Li$_{2}$CdSiSe$_{4}$ (I-4, #82) / OFR2 / ΔH$_{f}$ -0.86 eV atom⁻¹
Sc$_{3}$In$_{3}$HfSe$_{8}$ (R-3m, #166) / DFT (PBEsol) / ΔH$_{f}$ -1.22 eV atom⁻¹
Rb$_{4}$HgP$_{2}$ (R-3m, #166) / r2SCAN meta-GGA / ΔH$_{f}$ -0.46 eV atom⁻¹
TiV$_{3}$O$_{6}$ (R3, #146) / DFT (PBEsol) (remark: doubtful) / ΔH$_{f}$ -2.52 eV atom⁻¹
Hf3Bi (Pm-3n) / HSE06 hybrid DFT (remark: doubtful: it includes the strain energy of another functional's geometry) / ΔH$_{f}$ -0.05 eV atom⁻¹
YAuS2 (P2/m) / HSE06 hybrid DFT / ΔH$_{f}$ -1.41 eV atom⁻¹
Cd$_{2}$SnZn$_{2}$Te$_{5}$ (Imm2, #44) / r2SCAN meta-GGA / ΔH$_{f}$ -0.41 eV atom⁻¹
CdZn$_{6}$Se$_{7}$ (R3m, #160) / MACE-MPA-0 (machine-learned potential) / ΔH$_{f}$ -0.70 eV atom⁻¹
KNaMgTe2 (I-4m2) / PET-OMat-S (machine-learned potential) / ΔH$_{f}$ -0.93 eV atom⁻¹
Rh$_{3}$Al (Pm-3m, #221) / r2SCAN meta-GGA / ΔH$_{f}$ -0.48 eV atom⁻¹
Y$_{2}$ZnSb (Amm2, #38) / r2SCAN meta-GGA / ΔH$_{f}$ -0.86 eV atom⁻¹
CaAl$_{2}$As$_{2}$ (R-3m, #166) / DFT (PBEsol) / ΔH$_{f}$ -0.66 eV atom⁻¹